Crystal & Space group & Case & Method & Remark & E$_{form}$ [eV per atom] & experiment \\
\hline
MgPb2TeO6 & Fm-3m & - & MACE-MPA-0 (machine-learned potential) & - & -1.61 & - \\
NbScSr$_{2}$O$_{6}$ & Amm2, #38 & - & WC & - & -3.28 & - \\
Co$_{2}$TaTi & Pmm2, #25 & - & GGA-PBE & - & -0.26 & - \\
MgSiO$_{3}$ (magnesium metasilicate) & Ibam, #72 & - & GGA-PBE & - & -2.78 & MgSiO3 (enstatite, Pbca): formation enthalpy -1548.9 kJ/mol (298 K) \\
CrMn$_{4}$O$_{8}$ & C2/m, #12 & - & PBE+U & - & -1.99 & - \\
BiAlO$_{4}$ & P3$_{2}$21, #154 & - & SevenNet-l3i5 (machine-learned potential) & - & -1.47 & - \\
V$_{3}$HfO$_{8}$ & C2/m, #12 & - & GGA-PBE & - & -2.60 & - \\
Cu$_{2}$Pt & P-3m1, #164 & - & r²SCAN & - & -0.12 & - \\
monoclinic niobium ditelluride & C2/m, #12 & - & PBE+D3(BJ) & - & -0.47 & - \\
TiS$_{2}$ (titanium disulfide) & - & sheet & DFT-LDA & - & -1.42 & - \\
Ba2RuTaO6 & P4/mmm & - & GGA-PBE & doubtful: it includes the strain energy of another functional's geometry & -2.38 & - \\
AgSiF₆ & P1̄ & - & SevenNet-l3i5 (machine-learned potential) & - & -2.40 & - \\